Computed values

According to rev-vdW-DF2, the reaction MoO(NH)Cl2* → MoO(NH)Cl* + Cl* on Mo/N-terminated β-Mo2N(001) (remark: the program warned about an electronic state) has a length of the breaking Mo-Cl bond in the transition state of 3.29 Å, a TS imaginary mode frequency with a frozen slab (absolute value) of 88 cm⁻¹, a net Bader charge of the adsorbate at the transition state of -1.60 e and a ZPE correction to Ea,fwd of -0.01 eV. According to rev-vdW-DF2, the dissociation of adsorbed MoOCl2 into adsorbed MoOCl and Cl on Mo(111) has a length of the breaking Mo-Cl bond in the transition state of 2.92 Å, a TS imaginary mode frequency with a frozen slab (absolute value) of 72 cm⁻¹, a net Bader charge of the adsorbate at the transition state of -1.45 e and a ZPE correction to Ea,fwd of -0.02 eV. At the rev-vdW-DF2 level, the decomposition of MoO2Cl2* to MoO2Cl* + Cl* over silicon-terminated tetragonal MoSi2(112) with preadsorbed hydrogen (7.3 atoms/nm²) (1.24 nm² of surface per periodic cell) (remark: the surface itself rearranges; the layer rearranges into a higher form than its reference, and a lower one may exist) shows a length of the breaking Mo-Cl bond in the transition state of 3.38 Å, a TS imaginary mode frequency with a frozen slab (absolute value) of 12 cm⁻¹ and a net Bader charge of the adsorbate at the transition state of -2.91 e. At the rev-vdW-DF2 level, MoO2Cl2* + H* → MoO2Cl* + HCl* on Si-terminated Mo5Si3(110) shows a length of the breaking Mo-Cl bond in the transition state of 3.52 Å, a Cl-H bond length in the transition state (forming bond) of 1.30 Å, a TS imaginary mode frequency with a frozen slab (absolute value) of 30 cm⁻¹, a net Bader charge of the adsorbate at the transition state of -2.31 e and a ZPE correction to Ea,fwd of -0.05 eV.